First-principles data

Calculations on hexagonal MoSi2(10-11), Si termination, with F in a subsurface interstitial site (1.4 F atoms/nm², most stable site 2.15 to 4.3 Å deep) with rev-vdW-DF2 (remark: metastable, as a structure with a displaced host atom lies lower) yield a wavenumber ν̃ of the lowest of three localised fluorine vibrations in a static lattice of 288 cm^-1, a F vibrational frequency (second highest of three modes, frozen lattice) of 335 cm^-1 and a vibrational wavenumber of F in the frozen host (highest of its three modes) of 476 cm^-1.